{"formula": "triclinic C16H10BrF3N2O", "sg": "#2", "xc": "r²SCAN+rVV10", "energy above hull [meV/atom]": 346, "cohesive energy [eV/atom]": 5.17, "density [g/cm³]": 1.75}
{"formula": "tetragonal Li2AcInS4", "sg": "#121", "xc": "r²SCAN + spin-orbit coupling", "valence spin splitting [meV]": 0.00, "conduction spin splitting [meV]": 72}
{"formula": "monoclinic CsCoCrCl6", "sg": "#5", "xc": "r²SCAN+U+rVV10", "calculated least direct gap [eV]": 2.84}
{"formula": "C18H12Br2S4", "sg": "P21/c", "xc": "r²SCAN+rVV10", "formation energy [eV per atom]": 0.07}
{"formula": "tetragonal La2MgCu4Zn3", "sg": "#115", "xc": "DFT-r2SCAN", "quadrupole coupling size (Mg) [MHz]": 1.79, "highest NQR line (Mg) [MHz]": 0.536}
{"formula": "orthorhombic NiRu2Al3", "sg": "#65", "xc": "DFT-r2SCAN", "calculated band gap [eV]": 0.00}
{"formula": "monoclinic La8RuRh2Ir", "sg": "#10", "xc": "DFT-r2SCAN", "volume [Å³ per atom]": 32.9}
{"formula": "Mg4Pd2CuAg", "sg": "R-3m", "xc": "DFT-r2SCAN", "unscreened plasma energy of free electrons [eV]": 8.11, "least unscreened plasma energy over polarisations [eV]": 7.98, "lowest plasmon [eV]": 7.98, "plasmonic quality −ε1/ε2 at 633 nm": 2.9, "sunlight absorbed by an opaque piece [%]": 18, "daylight through a 10 nm film [%]": 47}
{"formula": "K2LiCu2Cl6", "sg": "C2/m", "xc": "r²SCAN+U+rVV10", "mean Bader basin volume (K) [Å³]": 21.7, "mean Bader basin volume (Li) [Å³]": 3.7, "mean Bader basin volume (Cu) [Å³]": 15.0, "mean Bader basin volume (Cl) [Å³]": 31.3}
{"formula": "cubic Fe10AlB3", "sg": "#225", "xc": "DFT-r2SCAN", "formation energy [eV per atom]": -0.12}
{"formula": "rhombohedral Zr6Ti12O", "sg": "#166", "xc": "DFT-r2SCAN", "remark": "metallic, and in good metals electrons carry most of the heat", "bulk over shear modulus": 2.53, "longitudinal sound speed [km/s]": 5.61, "transverse sound speed [km/s]": 2.85, "mean sound speed [km/s]": 3.20, "Debye temperature [K]": 360, "minimum lattice thermal conductivity [W/(m K)]": 0.90}
{"formula": "tetragonal Ruddlesden-Popper Sr3Hf2O7", "sg": "#139", "xc": "DFT-r2SCAN", "gap slope with pressure [meV/GPa]": 10.1, "calculated gap slope with log volume [eV]": -1.48, "calculated least direct gap slope with log volume [eV]": -0.03, "hydrostatic bulk modulus [GPa]": 146}